Calculated properties

When Co(C2H5)Cl* → Co(C2H4)Cl* + H* on Al/Co-terminated CoAl(110) is calculated with rev-vdW-DF2 (remark: this method puts whole depositions too far uphill; the program warned about an electronic state), the ΔrE for separately adsorbed species is -0.70 eV.

We ran HSE06 hybrid DFT on the silicon-vacancy pair (Si_Ga–Va_Ga) in wurtzite gallium nitride (charge -1, spin 1/2, about C1 symmetry, nucleus: Si with 4 N at 1.69 to 1.81 Å, part of the defect, 5.15 Å from the atom with the most spin) (remark: the isotropic part lacks core polarization) and found that its ²⁹Si Fermi contact term is -0.22 MHz and its ²⁹Si anisotropic hyperfine parameter b (with A∥ = a + 2b) is -0.12 MHz.

We ran scalar-relativistic CCSD(T) on a single gas-phase pair of neutral Tc atoms (lowest-energy spin-unrestricted solution found) (remark: unlike r2SCAN's) and found that its twice the total spin projection (2S_z) at 0.45 Å is 2 and its twice the total spin projection (2S_z) at 1.1 Å is 2.

When the gas-phase dissociation Li(MeCp) → Li + MeCp is calculated with B2GP-PLYP-D3(BJ)//ωB97X-D3(BJ) (remark: not checked against measurements), the dissociation energy at 0 K is 3.49 eV.

We ran ωB97M-V/C-PCM//B3LYP-D4 with no outer waters and a literature proton hydration energy on the deprotonation of [Ir(OH)(H2O)5]²⁺ in water to give [Ir(OH)2(H2O)4]⁺ and H⁺ (remark: the same calculation in ωB97M-V/SMD missed its lab check) and found that its negative base-10 logarithm of the acid dissociation constant at 25 °C is -3.8.

When the removal of one surface atom as Ag(g) on bare Ag(100) following bromine adsorption, 3.0 × 10¹⁴ cm⁻² Br added (1.33 nm² surface cell) is calculated with rev-vdW-DF2//r²SCAN+rVV10 (remark: not checked against measurements; an upper bound), the removal energy of the most easily removed site found, with surface species providing any ligands is 3.09 eV.

We ran LAK + Boltzmann transport with a constant relaxation time on Mo3Sb7 (Im-3m) (r2SCAN structure) (remark: the same calculation in r2SCAN missed its lab check on Hall coefficients for a constant mean free path) and found that its ordinary Hall effect (OHE) coefficient at 295 K (weak field, negative for electrons) is -0.070 ×10⁻¹⁰ m³/C.

We ran LAK on r²SCAN geometries on an O atom (neighbours Zn at 1.82 Å (which has 3 O), Zn at 1.96 Å (4 O), Zn at 1.99 Å (5 O); 2.85 Å from the defect) with the most spin in its sphere at an O vacancy (charge +1; the missing O was bonded to 1 In and 4 Zn; nearest metals Zn at 2.0 Å, Zn at 2.0 Å, Zn at 2.0 Å, In at 2.5 Å and Zn at 2.7 Å) in indium zinc oxide (amorphous, 1 In per 5 Zn) (remark: not checked against measurements; a learned potential made the glass; it may ionize in a larger cell; this form is never the stable one in HSE06) and found that its ¹⁷O isotropic hfcc is -48.1 MHz, its ¹⁷O HFC tensor principal value of least magnitude is -32.3 MHz, its oxygen-17 principal hyperfine parameter A of intermediate magnitude is -32.5 MHz and its principal ¹⁷O hyperfine coupling constant of largest magnitude is -79.7 MHz.